Calculated properties

| formula | symmetry | case | theory | remark | result |
|---|---|---|---|---|---|
| attack of aqueous OH⁻ on the SiGe cluster model SiF3-Si(SiH3)(GeH3)2 with cleavage of the Si–Si bond | - | 3 added explicit waters, c(etchant) = 1 mol/L, along the associative path | PBE0-D3(BJ)/SMD//B3LYP-D4 | this method missed its lab check; no saddle was found, so a constrained structure stands in for it | Gibbs free energy of the first transition state (Si-O bond formation and H transfer) relative to the separated reactants at 25 °C 40.3 kJ mol⁻¹ |
| single Ti atom adsorbed on free-standing monolayer 2H-WS2 under −2% biaxial strain | - | - | hybrid DFT (HSE06) | the same atoms are lower as another defect; such sites, shapes and spins missed their lab check | out-of-plane height of Ti above the monolayer's outer atomic plane in the +1 charge state 1.72 Å; Bader charge of Ti for the defect in charge state +1 1.07 e; net spin magnetic moment (q = 0) 4 Bohr magnetons; distance from Ti to the nearest S atom, charge state q = 0 2.52 Å; out-of-plane height of Ti above the monolayer's outer atomic plane in the 0 charge state 1.79 Å; Bader charge of Ti for the defect in charge state 0 0.83 e |
| germanium | - | Nb on a lattice site (Nb_Ge), charge 0, spin moment 1 μB, Nb off-site after relaxation, vacancy–interstitial-like geometry, n_def = 1×10^20 cm^-3 | HSE06 (partly with r2SCAN force constants) + T-matrix and Boltzmann transport | the same calculation in r2SCAN missed its lab check; leaves out scattering by the defect's spin or reorientation; rough, as its electronic state depends on the k-points | lattice thermal conductivity κL at 300 K in the mass-only approximation for defect scattering 64.5 W/m-K; phonon thermal conductivity at 300 K with defect-induced force-constant changes but no mass difference 30.9 W/m-K |
| amorphous mixed oxide of indium, gallium and zinc in the atomic proportions 1:4:1 | - | O atom (bonded to 3 Ga and 1 Zn; 3.91 Å from the defect) at an O vacancy (charge +2; the missing O was bonded to 1 In and 3 Ga; nearest metals Ga at 2.1 Å, Ga at 2.2 Å, Ga at 2.3 Å, In at 2.5 Å and Ga at 3.1 Å) | LAK on r2SCAN geometries | such values missed their lab check; a learned potential made the glass; includes a lasting rearrangement of the glass | oxygen-17 quadrupolar coupling C_Q 2.10 MHz |
| hydroxylated monoclinic ZrO2 (-111) facet with 4.5 μ-OH groups per nm² | - | surface Zr atom (bonded to 6 O, and to N of the adsorbate; 1.2 Å below the adsorbate-free surface's top heavy atom) beside the adsorbed product of the step O-H* + SiH(NMe2)3 → O-SiH(NMe2)2* + HNMe2, adsorbate coverage of 0.75 per nm² | r2SCAN on r2SCAN+rVV10 geometries | the product may have lower forms | Bader charge on Zr in the ground state 2.66 e; Bader atomic charge q(Zr) in the core-hole final state, hole charge counted 2.67 e |
| monoclinic gallium sesquioxide | - | Re-on-Ga substitution (Re_Ga), Ga site type: 6 × O at mean 2.00 Å, spin polarization 0 μB at q = +4 and 1 μB at q = +3, metastable minimum used for q = +4 | DFT (r2SCAN) | one charge would lose its carrier to a band; the host also self-traps holes; such energies were too low in their lab check | E_opt (vertical), hole photoionization to the valence band from charge +4 0.76 eV |
| dicobalt silicide | Pnma, orthorhombic | randomly located cobalt vacancy defects (V_Co), 9% of Co sites or 6.2 defects per 100 total sites, initial magnetic moments parallel, no phonons, isotropic average | r2SCAN + Kubo-Greenwood on PBEsol geometries | may be somewhat high, as the method gives the perfect crystal a resistivity too; unreliable and perhaps mostly an artifact, as the method gives even the perfect crystal a sizable resistivity; the host has few or slow carriers, so it may be off severalfold; any ferromagnetism of this host is weak, and may not be real; this functional tends to overestimate metals' moments | residual electrical resistivity of the up-spin subband alone (initial moments taken as spin up) 160 μΩ cm; residual resistivity ρ_↓ of the spin channel antiparallel to the initial magnetic moments 380 μΩ cm |
| α-quartz SiO2(0001) slab with 4.9 HF adsorbed per nm² of its initially bare, Si–O–Si-bridged face | - | removal of one surface atom as H2O(g), 1.44 nm² supercell | rev-vdW-DF2//r2SCAN+rVV10 | not checked against measurements; a rebuilt layer, which a real surface needn't reach; an upper bound | ΔE_rem (minimum over sites found, any ligands supplied by the surface) 1.41 eV |
| wurtzite AlN | P63mc | Os on Al's site, charge +3, spin 1, about C3v symmetry | PBEsol on HSE06 geometries | - | total spin population on the Al atoms 0.18 electrons; total spin population on the N atoms 0.80 electrons; total spin population on the Os atoms 1.02 electrons |
| elemental silicon | - | Sb on a lattice site adjacent to Te on a lattice site (Sb_Si–Te_Si), net magnetization 0 μB (q = +1), 1 μB (q = 0) | DD-r2SCAN | it has rearranged away from the named sites; depends on the cell's size | ε(+/0) − Ev 1.00 eV; Ec − ε(+/0) 0.15 eV |
| Mo(CH2CHCHCH2)3(a) → Mo(CH2CHCHCH2)2(a) + CH2CHCHCH2(a) on the molybdenum (110) surface | - | - | r2SCAN+rVV10//rev-vdW-DF2 | the same calculation in rev-vdW-DF2 missed its lab check; the barrier may be far too high, as the path may not begin at the reactant's lowest pose; no saddle, as the path falls straight to the products | peak energy of the proposed reaction pathway with respect to the adsorbed reactant 1.44 eV |
| GaN (space group P63mc) doped with 2.7×10²¹ cm⁻³ Zr (6.25% of the Ga sublattice) | - | non-SOC calculation, ordered array of neutral impurities, host at its undoped r2SCAN lattice constants | LAK on r2SCAN geometries | not checked against measurements | calculated forbidden energy gap of the dopant-free host 2.704 eV |